formula  space group  case  lab value  theory  remark  result
cubic RhPt3  Pm-3m, #221  biaxially strained by +1.2% in the (001) plane  -  DFT-PBEsol  -  density of states within about 0.2 eV of the Fermi energy 1.788 states/eV per atom; mean Fermi speed 3.472 10⁵ m/s; energy relative to the unstrained structure 4.042 meV per atom; average in-plane stress (σxx + σyy)/2 (tensile > 0) 3.597 GPa
Sc5RhZn4  P4/mmm  -  -  DFT-HSE06  -  theoretical bandgap 0.00 eV
InGa3Al4N8  P3m1  -  -  DFT-r2SCAN  -  me* 0.33 m_0
orthorhombic Y6AsS4  Cmcm, #63  with the lattice vectors of Sc6AsS4  -  DFT-HSE06  -  theoretical bandgap 0.00 eV
trigonal TaW3Se5Te3  P3m1, #156  -  -  rVV10  -  incompressibility 42 GPa
orthorhombic Mn3Co2PtNi2  Fmm2, #42  +2.4% biaxial strain parallel to (001), zero out-of-plane strain  -  DFT-PBEsol  doubtful  net magnetic moment μ 0.00 Bohr magnetons per atom
orthorhombic Zr2As2Te  Immm, #71  -  -  DFT-PBEsol  -  density of states within about 0.2 eV of the Fermi energy 0.222 states/eV per atom
monoclinic C13H10N4Te5  C2, #5  biaxially strained by +1.5% in the (010) plane  -  HSE06+D3  -  atomic volume 15.5 Å^3/atom
Cd3Hg2SSe4  R3m  +1% uniaxial strain along [0001]  -  Stillinger-Weber (force field)  -  atomic volume 27.4 Å^3/atom
cubic trimanganese silicide  Fm-3m, #225  -  ordered moment 1.72 μB (DO3, for Mn, B site)  DFT-HSE06  doubtful: the run may have ended in a false, metastable or unconverged electronic or spin state  density of states within about 0.2 eV of the Fermi energy 0.299 states/eV per atom; degree of spin polarisation around EF -100 %; maximum local spin moment 1.332 μB
monoclinic Au4Ag2Cd3  C2/m, #12  biaxially strained by -0.8% in the (010) plane  -  DFT-r2SCAN  -  first-shell Cd bond distance (max.) 3.056 Å; lattice strain Δd/d0 of the (010) planes 1.170 %
orthorhombic CoNiFeCu  Pmm2, #25  biaxially strained by -1.5% in the (001) plane  -  DFT-r2SCAN  -  net magnetic moment μ 1.29 Bohr magnetons per atom
cubic Pt3Cd7  Im-3m, #229  -  -  SevenNet-0 (machine-learned potential)  -  incompressibility 71 GPa
Be2CuScTe4  I-42m  -  -  DFT (LDA)  -  direction-averaged hole mass mh (harmonic mean) 0.655 m_0
triclinic C8H6I4  P-1, #2  at a pressure of 3 GPa  -  SCAN  -  direction-averaged hole mass mh (harmonic mean) 0.858 m_0
stannite-type copper cadmium tin sulphide  -  +0.5% [100] uniaxial strain  -  vdW-DF-cx  -  energy relative to the unstrained structure 0.541 meV per atom; uniaxial normal stress (compression negative) 0.175 GPa